DFT results

[HSE06+D3(BJ)] Hf3S4Se2 in P3m1: elastic constant C13 = 11.34 GPa, elastic constant C33 = 55.92 GPa, elastic constant C44 = 16.28 GPa, Voigt-Reuss-Hill Poisson ratio ν_VRH = 0.208
[DFT-PBEsol] ScGa2AlN4 in I-4: elastic constant C13 = 150.9 GPa, elastic constant C33 = 233.0 GPa, elastic constant C44 = 107.6 GPa, Voigt-Reuss-Hill Poisson ratio ν_VRH = 0.318, polycrystalline longitudinal elastic wave velocity v_l = 7.673 km/s, polycrystalline shear wave velocity = 3.967 km/s
[DFT-PBEsol] tetragonal AlNaS2 in I-42d, no. 122: elastic constant C13 = 32.20 GPa, elastic constant C33 = 29.94 GPa, elastic constant C44 = 22.25 GPa, Voigt-Reuss-Hill Poisson ratio ν_VRH = 0.352, polycrystalline longitudinal elastic wave velocity v_l = 4.929 km/s, polycrystalline shear wave velocity = 2.355 km/s
[rev-vdW-DF2] hexagonal SnTaSe2 in P-6m2, no. 187: elastic constant C13 = 22.56 GPa, elastic constant C33 = 148.3 GPa, elastic constant C44 = 6.04 GPa, Voigt-Reuss-Hill Poisson ratio ν_VRH = 0.336
[DFT (r2SCAN)] rhombohedral InSiP in R3m, no. 160: elastic constant C13 = 35.79 GPa, elastic constant C33 = 167.8 GPa, elastic constant C44 = 35.73 GPa, Voigt-Reuss-Hill Poisson ratio ν_VRH = 0.257, hardness (Vickers, empirical estimate) = 6.491 GPa, polycrystalline longitudinal elastic wave velocity v_l = 5.691 km/s
[DFT-PBEsol] LiRhTe2 in P-3m1: elastic constant C13 = 35.40 GPa, elastic constant C33 = 49.53 GPa, elastic constant C44 = 35.74 GPa, Voigt-Reuss-Hill Poisson ratio ν_VRH = 0.249, polycrystalline longitudinal elastic wave velocity v_l = 3.700 km/s, polycrystalline shear wave velocity = 2.139 km/s
[hybrid DFT (HSE06)] YCoH6 in R-3m: elastic constant C13 = 38.54 GPa, elastic constant C33 = 148.5 GPa, elastic constant C44 = 42.64 GPa, Voigt-Reuss-Hill Poisson ratio ν_VRH = 0.229, polycrystalline longitudinal elastic wave velocity v_l = 6.075 km/s, polycrystalline shear wave velocity = 3.603 km/s
[DFT-PBEsol] tetragonal AlGa2P2Sb in I-4m2, no. 119: elastic constant C13 = 52.81 GPa, elastic constant C33 = 106.5 GPa, elastic constant C44 = 50.53 GPa, Voigt-Reuss-Hill Poisson ratio ν_VRH = 0.261, hardness (Vickers, empirical estimate) = 6.185 GPa, polycrystalline longitudinal elastic wave velocity v_l = 5.459 km/s
[DFT-PBEsol] tetragonal Cu2AgAl in P4mm, no. 99: elastic constant C13 = 128.8 GPa, elastic constant C33 = 138.3 GPa, elastic constant C44 = 82.28 GPa, polarization-averaged intraband plasma energy = 8.156 eV, basal-plane Drude plasma energy ħω_p = 8.189 eV, Drude plasma energy ħω_p along the c axis = 8.091 eV
[hybrid DFT (HSE06)] FeRhSi2 in P4/mmm: elastic constant C13 = 158.2 GPa, elastic constant C33 = 301.4 GPa, elastic constant C44 = 30.46 GPa, largest local spin magnetic moment μ_spin = 1.829 Bohr magnetons, Voigt-Reuss-Hill Poisson ratio ν_VRH = 0.407, polycrystalline longitudinal elastic wave velocity v_l = 5.865 km/s
[HISS] rhombohedral Cd5HgS4Te2 in R3, no. 146: elastic constant C13 = 37.76 GPa, elastic constant C33 = 91.63 GPa, elastic constant C44 = 15.21 GPa, Voigt-Reuss-Hill Poisson ratio ν_VRH = 0.352, polycrystalline longitudinal elastic wave velocity v_l = 3.724 km/s, polycrystalline shear wave velocity = 1.782 km/s
[DFT-PBEsol] W2RhCo in I4/mmm: elastic constant C13 = 207.3 GPa, elastic constant C33 = 512.2 GPa, elastic constant C44 = 189.2 GPa, polarization-averaged intraband plasma energy = 6.693 eV, basal-plane Drude plasma energy ħω_p = 6.941 eV, Drude plasma energy ħω_p along the c axis = 6.167 eV
[DFT-PBEsol] tetragonal InNiAu2 in I-4m2, no. 119: elastic constant C13 = 139.8 GPa, elastic constant C33 = 184.7 GPa, elastic constant C44 = 37.27 GPa, polarization-averaged intraband plasma energy = 6.291 eV, basal-plane Drude plasma energy ħω_p = 5.619 eV, Drude plasma energy ħω_p along the c axis = 7.455 eV
[rev-vdW-DF2] trigonal ZnGeS2 in P3m1, no. 156: elastic constant C13 = 33.63 GPa, elastic constant C33 = 80.88 GPa, elastic constant C44 = 26.78 GPa, Voigt-Reuss-Hill Poisson ratio ν_VRH = 0.283
[hybrid DFT (HSE06)] HfNbInAl in P4mm: elastic constant C13 = 78.63 GPa, elastic constant C33 = 204.6 GPa, elastic constant C44 = 93.18 GPa, Voigt-Reuss-Hill Poisson ratio ν_VRH = 0.270, polycrystalline longitudinal elastic wave velocity v_l = 4.909 km/s, polycrystalline shear wave velocity = 2.755 km/s
[hybrid DFT (HSE06)] tetragonal NiMo in P4/mmm, no. 123: elastic constant C13 = 198.1 GPa, elastic constant C33 = 367.9 GPa, elastic constant C44 = 153.2 GPa, Voigt-Reuss-Hill Poisson ratio ν_VRH = 0.318, polycrystalline longitudinal elastic wave velocity v_l = 6.365 km/s, polycrystalline shear wave velocity = 3.286 km/s
[rev-vdW-DF2] rhombohedral Sb2S2Se in R-3m, no. 166: elastic constant C13 = 20.85 GPa, elastic constant C33 = 39.38 GPa, elastic constant C44 = 24.34 GPa, Voigt-Reuss-Hill Poisson ratio ν_VRH = 0.237
[DFT-PBEsol] trigonal Zn3CdSe3Te in P3m1, no. 156: elastic constant C13 = 35.19 GPa, elastic constant C33 = 107.9 GPa, elastic constant C44 = 18.68 GPa, Voigt-Reuss-Hill Poisson ratio ν_VRH = 0.324, polycrystalline longitudinal elastic wave velocity v_l = 3.935 km/s, polycrystalline shear wave velocity = 2.009 km/s
[DFT-PBEsol] rhombohedral SnSc2O in R-3m, no. 166: elastic constant C13 = 73.08 GPa, elastic constant C33 = 199.7 GPa, elastic constant C44 = 53.49 GPa, polarization-averaged intraband plasma energy = 4.935 eV, basal-plane Drude plasma energy ħω_p = 5.716 eV, ρ_0λ averaged over transport directions = 12.58 10⁻¹⁶ Ω m²
[hybrid DFT (HSE06)] tetragonal AlCuTa2 in I4/mmm, no. 139: elastic constant C13 = 134.8 GPa, elastic constant C33 = 219.0 GPa, elastic constant C44 = 136.5 GPa, Voigt-Reuss-Hill Poisson ratio ν_VRH = 0.314
[hybrid DFT (HSE06)] RbBrCl2 in R-3m: elastic constant C13 = 5.11 GPa, elastic constant C33 = 27.05 GPa, elastic constant C44 = 4.74 GPa, Voigt-Reuss-Hill Poisson ratio ν_VRH = 0.338, polycrystalline longitudinal elastic wave velocity v_l = 2.266 km/s, polycrystalline shear wave velocity = 1.121 km/s
[DFT (LDA)] trigonal PdKCsC2 in P3m1, no. 156: elastic constant C13 = 15.63 GPa, elastic constant C33 = 267.1 GPa, elastic constant C44 = 4.44 GPa, Voigt-Reuss-Hill Poisson ratio ν_VRH = 0.341
[hybrid DFT (HSE06)] trigonal SnIr2MnSc2 in P-3m1, no. 164: elastic constant C13 = 80.58 GPa, elastic constant C33 = 252.9 GPa, elastic constant C44 = 45.61 GPa, largest local spin magnetic moment μ_spin = 4.394 Bohr magnetons, Voigt-Reuss-Hill Poisson ratio ν_VRH = 0.324, polycrystalline longitudinal elastic wave velocity v_l = 4.597 km/s
[hybrid DFT (HSE06)] tetragonal Zn2AuRu in P4/mmm, no. 123: elastic constant C13 = 134.1 GPa, elastic constant C33 = 216.2 GPa, elastic constant C44 = 103.3 GPa, Voigt-Reuss-Hill Poisson ratio ν_VRH = 0.296, polycrystalline longitudinal elastic wave velocity v_l = 4.695 km/s, polycrystalline shear wave velocity = 2.526 km/s
[DFT-PBEsol] tetragonal SnTi2Mg in P4/mmm, no. 123: elastic constant C13 = 74.14 GPa, elastic constant C33 = 148.1 GPa, elastic constant C44 = 87.60 GPa, polarization-averaged intraband plasma energy = 4.136 eV, basal-plane Drude plasma energy ħω_p = 4.385 eV, Drude plasma energy ħω_p along the c axis = 3.587 eV
[rVV10] trigonal Pt3ZrS8 in P-3m1, no. 164: elastic constant C13 = 25.03 GPa, elastic constant C33 = 35.81 GPa, elastic constant C44 = 15.16 GPa, Voigt-Reuss-Hill Poisson ratio ν_VRH = 0.271
[SOGGA] hexagonal ScLaO3 in P-6m2, no. 187: elastic constant C13 = 52.91 GPa, elastic constant C33 = 344.8 GPa, elastic constant C44 = 25.14 GPa, Voigt-Reuss-Hill Poisson ratio ν_VRH = 0.354, polycrystalline longitudinal elastic wave velocity v_l = 6.300 km/s, polycrystalline shear wave velocity = 2.993 km/s
[DFT-PBEsol] Hf2InN in R-3m: elastic constant C13 = 101.1 GPa, elastic constant C33 = 252.5 GPa, elastic constant C44 = 76.08 GPa, Voigt-Reuss-Hill Poisson ratio ν_VRH = 0.266, polycrystalline longitudinal elastic wave velocity v_l = 4.653 km/s, polycrystalline shear wave velocity = 2.627 km/s
[DFT (r2SCAN)] rhombohedral PbCaTe2 in R-3m, no. 166: elastic constant C13 = 30.52 GPa, elastic constant C33 = 64.99 GPa, elastic constant C44 = 35.35 GPa, Voigt-Reuss-Hill Poisson ratio ν_VRH = 0.250, polycrystalline longitudinal elastic wave velocity v_l = 3.470 km/s, polycrystalline shear wave velocity = 2.002 km/s
[PBEsol+D4] tetragonal Na2RbCsS2 in P4mm, no. 99: elastic constant C13 = 19.13 GPa, elastic constant C33 = 36.73 GPa, elastic constant C44 = 10.04 GPa, Voigt-Reuss-Hill Poisson ratio ν_VRH = 0.288, polycrystalline longitudinal elastic wave velocity v_l = 3.529 km/s, polycrystalline shear wave velocity = 1.925 km/s
[DFT-PBEsol] tetragonal Cu8TiZrSc2 in I4/mmm, no. 139: elastic constant C13 = 100.8 GPa, elastic constant C33 = 207.3 GPa, elastic constant C44 = 61.73 GPa, largest local spin magnetic moment μ_spin = 0.363 Bohr magnetons, Voigt-Reuss-Hill Poisson ratio ν_VRH = 0.330, polycrystalline longitudinal elastic wave velocity v_l = 5.266 km/s
[hybrid DFT (HSE06)] tetragonal Mo3V in P4/mmm, no. 123: elastic constant C13 = 154.3 GPa, elastic constant C33 = 510.3 GPa, elastic constant C44 = 93.92 GPa, Voigt-Reuss-Hill Poisson ratio ν_VRH = 0.308, polycrystalline longitudinal elastic wave velocity v_l = 6.739 km/s, polycrystalline shear wave velocity = 3.552 km/s